{"formula": "Ti8O15", "sg": "P-1", "case": "(1-20) slab, half a layer of O termination above O, O, half a layer of O and 2 O", "xc": "r²SCAN+U", "direction-averaged surface stress (tensile positive) [N/m]": 0.5}
{"formula": "YBO2Se", "sg": "Cmc21", "case": "(100) slab, YBO2Se termination above YBO2Se", "xc": "r2SCAN", "direction-averaged surface stress (tensile positive) [N/m]": 0.5}
{"formula": "SnTe (tin(II) telluride)", "sg": "Pnma", "case": "(001) slab, Sn termination above Te", "xc": "r²SCAN+rVV10", "direction-averaged surface stress (tensile positive) [N/m]": 0.6}
{"formula": "MgIn2F4", "sg": "C2/c", "case": "(010) slab, 2 F termination above 2 In", "xc": "r2SCAN", "direction-averaged surface stress (tensile positive) [N/m]": 0.0}
{"formula": "minyulite (KAl2(PO4)2(OH)·4H2O)", "case": "(100) slab, H termination above O", "xc": "r²SCAN+rVV10", "direction-averaged surface stress (tensile positive) [N/m]": 0.4}
{"formula": "HoNi2B2C (holmium nickel borocarbide)", "sg": "I4/mmm", "case": "(101) slab, half a layer of Ho termination above Ni", "xc": "r2SCAN", "direction-averaged surface stress (tensile positive) [N/m]": 1.0}
{"formula": "NdAuIn", "sg": "P-62m", "case": "(10-10) slab, Nd termination above Au", "xc": "r2SCAN", "direction-averaged surface stress (tensile positive) [N/m]": 1.0}
{"formula": "Pd3Ge", "sg": "Cmcm", "case": "(001) slab, Pd termination above PdGe", "xc": "r2SCAN", "direction-averaged surface stress (tensile positive) [N/m]": 0.5}
{"formula": "LaNiPN", "sg": "P4/nmm", "case": "(001) surface, ending in N over La", "xc": "r2SCAN", "direction-averaged surface stress (tensile positive) [N/m]": 2.7}
{"formula": "Ba2GaGeN", "sg": "P21/m", "case": "(10-1) slab, Ge termination above Ba", "xc": "r²SCAN+rVV10", "direction-averaged surface stress (tensile positive) [N/m]": 0.0}
{"formula": "Ba", "sg": "Im-3m", "case": "(211) surface, ending in half a plane of Ba over Ba", "xc": "r2SCAN", "direction-averaged surface stress (tensile positive) [N/m]": 0.0}
{"formula": "ScTa4C4", "sg": "I4/m", "case": "(310) slab, Ta termination above ScTa2C4", "xc": "r2SCAN", "direction-averaged surface stress (tensile positive) [N/m]": 3.9}
{"formula": "thoreaulite (SnTa2O6)", "case": "(100) slab, half a layer of Sn termination above O", "xc": "r2SCAN", "direction-averaged surface stress (tensile positive) [N/m]": -0.2}
{"formula": "Hf4Al11Si", "sg": "Pmmm", "case": "(114) slab, Hf4Al11Si termination above Hf4Al11Si", "xc": "r2SCAN", "direction-averaged surface stress (tensile positive) [N/m]": 2.4}
{"formula": "Cu2ZnSiSe2S2", "sg": "C2", "case": "(001) slab, half a layer of Zn termination above Se", "xc": "r2SCAN", "direction-averaged surface stress (tensile positive) [N/m]": -0.1}
{"formula": "SiTe2 (silicon ditelluride)", "sg": "Ibam", "case": "(110) slab, Te termination above Te and 2 Si", "xc": "r²SCAN+rVV10", "direction-averaged surface stress (tensile positive) [N/m]": -0.1}